First-principles data

At the HSE06 ΔSCF level, a Si atom (bonded to 2 O at 1.65 Å, 1 B at 1.98 Å and 1 Si at 2.41 Å; bonded to the added B; 0.5 Å into the amorphous SiO2 from the interface) at a Si dangling bond (backed by three Si, a centre of the Pb family) with B in place of the Si (charge 0; 1.2 Å into the Si from the interface) in a stack of SiO2 on Si(001) (model 3) (remark: atoms' shifts narrowly missed their lab check; one small model of the interface; the frozen core made Si's shifts 12% too large in test molecules; includes this model's interface dipole) shows a core-level Si 2p binding-energy shift (relative to the mean line inside the Si without the defect) of 1.80 eV.